## clean copper (111) surface, reaction Ru(tmm)(CO)3 → Ru(tmm)(CO)2* + CO* (Ru(tmm)(CO)3 = tricarbonyl(trimethylenemethane)ruthenium) at a full inhibitor layer of butylamine (bound by BuNH2 → C4H10N* + ½ H2; 6.1 per nm²), in-plane cell area 1.48 nm²
rev-vdW-DF2//r2SCAN+rVV10 results
remark: not checked against measurements; a surface atom is drawn up, over an unknown barrier; from a constrained structure, not a true saddle
ETS − E(separated reactants): 4.70 eV
ΔE‡ (from the adsorbed state): 4.94 eV
TS energy on the inhibited surface relative to that on the uninhibited surface, each at its best site: 4.76 eV

## non-crystalline SiO₂ with 4.1 surface OH groups per square nanometer, reaction WF6 → WF5* + F* at a full inhibitor layer of bis(dimethylamino)dimethylsilane (bound by SiMe2(NMe2)2 + H* → SiC4H12N* + C2H7N; 2.1 per nm²), less one molecule per cell,, in-plane cell area 1.45 nm²
HSE06-D3(BJ)//r2SCAN+rVV10 results
remark: not checked against measurements; one patch of a glass that a learned potential made; the reference layer relaxed to a lower form; the slab has a lower form
ETS − E(separated reactants): 1.40 eV
ΔE‡ (from the adsorbed state): 1.93 eV
TS energy on the inhibited surface relative to that on the uninhibited surface, each at its best site: 0.97 eV

## non-crystalline HfO₂ with 6.7 surface OH groups per square nanometer, reaction O-H* + Hf(NMe2)4 → O-Hf(NMe2)3* + HNMe2 (Hf(NMe2)4 = tetrakis(dimethylamido)hafnium) at a full inhibitor layer of 2,2,6,6-tetramethyl-3,5-heptanedione (enol) (bound by Hthd + OH* → C11H19O2* + H2O; 1.7 per nm²), in-plane cell area 1.19 nm²
HSE06-D3(BJ)//r2SCAN+rVV10 results
remark: not checked against measurements; a surface atom is drawn up, over an unknown barrier; an unconfirmed saddle; one patch of a glass that a learned potential made
ETS − E(separated reactants): 1.20 eV
ΔE‡ (from the adsorbed state): 1.90 eV
TS energy on the inhibited surface relative to that on the uninhibited surface, each at its best site: 3.26 eV

## bare TiN(100), reaction [C4H7O]* + Ru(dmbd)(CO)3 → [C4H7O]Ru(dmbd)(CO)2* + CO (Ru(dmbd)(CO)3 = tricarbonyl(2,3-dimethylbutadiene)ruthenium) at a full inhibitor layer of butanal (bound by butanal → C4H7O* + ½ H2; 5.6 per nm²), less one molecule per cell,, 1.78 nm² cell
r2SCAN+rVV10 results
remark: not checked against measurements; from a constrained structure, not a true saddle
ETS − E(separated reactants): 3.14 eV

## non-crystalline Al₂O₃ with 7.2 surface OH groups per square nanometer, reaction [C5H7O2]* + Mo(cht)(CO)3 → [C5H7O2]Mo(cht)(CO)2* + CO (Mo(cht)(CO)3 = tricarbonyl(cycloheptatriene)molybdenum) at a full inhibitor layer of acetylacetone (enol) (bound by Hacac + OH* → C5H7O2* + H2O; 3.6 per nm²), less one molecule per cell,, in-plane cell area 1.11 nm²
optB88-vdW//r2SCAN+rVV10 results
remark: not checked against measurements; a lower path may exist; one patch of a glass that a learned potential made; the slab has a lower form; the top may be a constrained point on the way into the layer
ETS − E(separated reactants): 1.85 eV

## bare W(110), reaction Ru(EtCp)2 → Ru(EtCp)* + EtCp* (Ru(EtCp)2 = bis(ethylcyclopentadienyl)ruthenium) at a full inhibitor layer of butylphosphonic acid (bound by BuPO3H2 → PC4H10O3* + ½ H2; 5.4 per nm²), 1.48 nm² cell
optB88-vdW//r2SCAN+rVV10 results
remark: not checked against measurements; a surface atom is drawn up, over an unknown barrier; from a constrained structure, not a true saddle; its electronic state is in doubt
ETS − E(separated reactants): 8.64 eV
ΔE‡ (from the adsorbed state): 9.39 eV
TS energy on the inhibited surface relative to that on the uninhibited surface, each at its best site: 11.40 eV

## hydrogenated a-SiC containing 42 atom % H (Si₄₀C₄₄H₆₀ supercell), reaction Si-C + H2 → Si-H + H-C of one molecule with one Si-C bond, at a representative 1.88 Å Si–C bond, with the attacked Si coordinated by 4 C, and the leaving C by 2 H and 2 Si at 107°, 108° and 111° to that bond
r2SCAN+rVV10 results
remark: barely checked against measurements; the glass is a bond-switching model; other bonds change too; probably about 0.2 eV too low, to judge by coupled cluster on molecules
transition-state energy relative to the gas-phase molecule and pristine glass: 2.73 eV
activation energy Ea from the lowest-energy pre-reaction state at the bond: 2.82 eV

## silicon-rich hydrogenated amorphous silicon nitride (SiN:H) with 13% H (modelled as Si52N56H16), reaction Si-N + HF → Si-F + H-N of one molecule with one Si-N bond, at one 1.75 Å bond picked as typical, with the attacked Si bonded to 4 N, and the leaving N to 3 Si at angles of 118° and 127° to the bond
rev-vdW-DF2 on r2SCAN+rVV10 geometries results
remark: barely checked against measurements; the glass is a bond-switching model; probably about 0.2 eV too low, to judge by coupled cluster on molecules; the attacked bond doesn't fully break; a higher saddle may lie on the way
transition-state energy relative to the gas-phase molecule and pristine glass: 1.09 eV
activation energy Ea from the lowest-energy pre-reaction state at the bond: 1.63 eV

## amorphous SiOₓ with x = 1.5 (modelled as Si44O66), reaction Si-O + H2O → Si-OH + H-O of one molecule with one Si-O bond, at one 1.64 Å bond picked for a low transition state, with the attacked Si bonded to 3 O and 1 Si, and the leaving O to 2 Si at an angle of 141° to the bond
r2SCAN on r2SCAN+rVV10 geometries results
remark: barely checked against measurements; the glass is a bond-switching model; probably about 0.2 eV too low, to judge by coupled cluster on molecules
transition-state energy relative to the gas-phase molecule and pristine glass: 0.62 eV
activation energy Ea from the lowest-energy pre-reaction state at the bond: 0.89 eV

## disordered RuO₂ layer on Ru(0001), with 3.8 OH per nm² (a model of ruthenium's native oxide), reaction MoOF4 → MoOF3* + F*, in-plane cell area 1.57 nm²
rev-vdW-DF2//r2SCAN+rVV10 results
remark: r2SCAN+rVV10 missed its lab check on barriers; a structure isn't fully relaxed; its electronic state is in doubt; one patch of a glass that a learned potential made
ETS − E(separated reactants): -0.71 eV

## clean ruthenium (0001) surface, reaction RuO4 → RuO3* + O* at a full inhibitor layer of 1,3-dimethylimidazol-2-ylidene (bound by IMe → C5H7N2* + ½ H2; 3.8 per nm²), in-plane cell area 1.57 nm²
rev-vdW-DF2//r2SCAN+rVV10 results
remark: not checked against measurements; from a constrained structure, not a true saddle; its electronic state is in doubt; the inhibitors move aside, over an unknown barrier; the top may be a constrained point on the way into the layer
ETS − E(separated reactants): -1.82 eV
TS energy on the inhibited surface relative to that on the uninhibited surface, each at its best site: 2.72 eV

## amorphous Si₃N₄ film surface with NH₂ and NH site densities of 4.3 and 4.3 nm⁻², respectively, reaction [C4H11O3Si]* + Mo(CO)6 → [C4H11O3Si]Mo(CO)5* + CO at a full inhibitor layer of butyltrihydroxysilane (bound by Si(nBu)(OH)3 + NH2* → SiC4H11O3* + NH3; 3.4 per nm²), less one molecule per cell,, in-plane cell area 1.16 nm²
optB88-vdW//r2SCAN+rVV10 results
remark: not checked against measurements; an unconfirmed saddle; its edge-sharing tetrahedra may be unusually reactive; one patch of a glass that a learned potential made; the reference layer relaxed to a lower form; the slab has a lower form
ETS − E(separated reactants): 0.30 eV
ΔE‡ (from the adsorbed state): 1.41 eV

## non-crystalline Ta₂O₅ with 4.7 surface OH groups per square nanometer, reaction [C2H5O]* + Ru(tmm)(CO)3 → [C2H5O]Ru(tmm)(CO)2* + CO (Ru(tmm)(CO)3 = tricarbonyl(trimethylenemethane)ruthenium) at a full inhibitor layer of ethanol (bound by EtOH + OH* → C2H5O* + H2O; 4.7 per nm²), less one molecule per cell,, in-plane cell area 1.27 nm²
optB88-vdW//r2SCAN+rVV10 results
remark: not checked against measurements; an unconfirmed saddle; one patch of a glass that a learned potential made; the slab has a lower form
ETS − E(separated reactants): 1.00 eV
ΔE‡ (from the adsorbed state): 1.80 eV

## P2O5-SiO2 glass with an atomic ratio Si:P of 8:1 (model composition Si₃₂P₄O₇₄), reaction Si-O + H2 → Si-H + H-O of one molecule with one Si-O bond, one site picked for a low-lying product, d(Si–O) = 1.63 Å, ∠Si–O–Si = 156°, attacked Si bound to 4 O, leaving O to 2 Si
r2SCAN on r2SCAN+rVV10 geometries results
remark: barely checked against measurements; the glass is a bond-switching model; probably about 0.2 eV too low, to judge by coupled cluster on molecules
transition-state energy relative to the gas-phase molecule and pristine glass: 2.62 eV
activation energy Ea from the lowest-energy pre-reaction state at the bond: 2.29 eV

## clean molybdenum (110) surface, reaction MoO2Cl2 → MoOCl2* + O* at a full inhibitor layer of pivalic acid (bound by tBuCOOH → C5H9O* + O* + ½ H2; 2.6 per nm²), in-plane cell area 1.54 nm²
optB88-vdW//r2SCAN+rVV10 results
remark: not checked against measurements; from a constrained structure, not a true saddle; the inhibitors move aside, over an unknown barrier; the top may be a constrained point on the way into the layer
ETS − E(separated reactants): -0.14 eV
TS energy on the inhibited surface relative to that on the uninhibited surface, each at its best site: 4.49 eV

## clean cobalt (0001) surface, reaction MoOCl4 → MoOCl3* + Cl*, in-plane cell area 0.84 nm²
optB88-vdW//r2SCAN+rVV10 results
remark: r2SCAN+rVV10 missed its lab check on barriers; a lower path may exist; its electronic state is in doubt
ETS − E(separated reactants): -3.27 eV

## non-crystalline TiO₂ with 4.1 surface OH groups per square nanometer, reaction O-[C6H11]* + HfCl4 → O-HfCl3* + [C6H11]Cl at a full inhibitor layer of 3-hexyne (bound by hexyne + H* → C6H11*; 2.7 per nm²), in-plane cell area 1.46 nm²
HSE06-D3(BJ)//r2SCAN+rVV10 results
remark: not checked against measurements; an unconfirmed saddle; one patch of a glass that a learned potential made
ETS − E(separated reactants): 0.04 eV
ΔE‡ (from the adsorbed state): 2.16 eV

## amorphous SiOCN with 11 at.% H (Si₄₀O₄₀N₁₈C₁₀H₁₄ model), reaction Si-O + HF → Si-F + H-O of one molecule with one Si-O bond, for one representative 1.62 Å Si–O bond, attacked Si coordinated by 3 O and 1 N, leaving O by 2 Si, Si–O–Si angle 120°
rev-vdW-DF2 on r2SCAN+rVV10 geometries results
remark: barely checked against measurements; the glass is a bond-switching model; probably about 0.2 eV too low, to judge by coupled cluster on molecules; the attacked bond doesn't fully break; a higher saddle may lie on the way
transition-state energy relative to the gas-phase molecule and pristine glass: 1.10 eV
activation energy Ea from the lowest-energy pre-reaction state at the bond: 1.54 eV

## amorphous organosilicate dielectric (SiCOH) containing one -CH3 group per silicon atom (simulated as Si₂₂C₂₂O₃₃H₆₆), reaction Si-CH3 + HF → Si-F + CH4 of one molecule with one Si-CH3 bond, 1.86 Å bond selected for a low-energy activated complex, first shell of 2 O and 2 C for the attacked Si, 3 H and 1 Si for the leaving C, Si–C–neighbor angles 110°, 111°, 112°
r2SCAN+rVV10 results
remark: barely checked against measurements; the glass is a bond-switching model; probably about 0.2 eV too low, to judge by coupled cluster on molecules
transition-state energy relative to the gas-phase molecule and pristine glass: 1.22 eV
activation energy Ea from the lowest-energy pre-reaction state at the bond: 1.75 eV